Sr3Al3Si2SbO14 (P321), +0.75% biaxial strain in the (0001) plane
functional: PBEsol
energy relative to the unstrained cell: 0.629 meV/atom
mean in-plane stress, positive in tension: 1.260 GPa